- (010) AlBMo MAB phase surface: BEEF-vdW, on RPBE's structures adsorption energy of H by BEEF-vdW -0.66 eV, adsorption energy of CO by BEEF-vdW -1.42 eV, adsorption energy of H less that of CO by BEEF-vdW 0.76 eV
- (201) tetragonal B2MoNb2 surface (P4/mbm): BEEF-vdW, on RPBE's structures adsorption energy of H by BEEF-vdW -0.90 eV, adsorption energy of CO by BEEF-vdW -1.81 eV, adsorption energy of H less that of CO by BEEF-vdW 0.91 eV